Simulation summary

According to r2SCAN on r2SCAN+rVV10 geometries, an F atom (in F5W; bonded to W; one of 2 alike) of reacted WF6 (split into F5OW (with O from the slab, on Hf) and F (on Hf)) on clean (001)-oriented monoclinic HfO₂ surface (coverage = 0.95/nm2) (remark: the surface is metastable, as it has a lower form; other products may be lower; less sure, as electrons probably drifted into a level that the hole pulls down) has a Bader charge of F (with the core hole, counting its charge) of 0.07 e and an adsorbate's gain of Bader electrons with the core hole (which overstates the charge transfer) of 0.35. At the r2SCAN meta-GGA level, F trapped at a vacancy of Sc in ScAl (Pm-3m) (F next to 2 Al and 3 Sc) shows a Bader charge of F of -1.03 e and a Bader volume of F of 11.7 Å³. According to r2SCAN on r2SCAN+rVV10 geometries, a surface F atom (bonded to 2 Sn; 0.8 Å below the surface's top heavy atom; one of 6 alike) of fluorinated rutile SnO2(110), with 4.7 terminal F and 4.7 bridging F per nm² has a Bader charge of F (ground state) of -0.72 e and a Bader charge of F (with the core hole, counting its charge) of -0.01 e. According to r2SCAN meta-GGA, a nearest-neighbor F_N–Sn_Ga pair in gallium nitride (GaN) (charge +1, atom: F with 3 Ga at 2.01 to 2.08 Å and 2 N at 2.56 Å, part of the defect) has a Bader charge of F (ground state) of -0.85 e.